DFT results

DD-RSH-CAM run on alpha-silicon nitride, H_i finished: shortest H–N separation, defect charge +1 = 1.01 Å, shortest H–Si separation, defect charge -1 = 1.55 Å
HSE06 run on ordered Ga0.125Al0.875N (space group No. 8), H_i, alloy with ordered site occupancies finished: shortest H–N separation, defect charge +1 = 1.01 Å, shortest H–Al separation, defect charge -1 = 1.75 Å
DD-RSH-CAM run on silicon carbodiimide nitride (space group No. 41), H_i finished: shortest H–N separation, defect charge +1 = 1.01 Å, shortest H–C separation, defect charge -1 = 1.10 Å